HSE predicts that hexagonal Ga1 Hf4 In1 N2(112̄0) surface [No. 187] (4.8 Å film) has a computed energy band gap of 0.00 eV.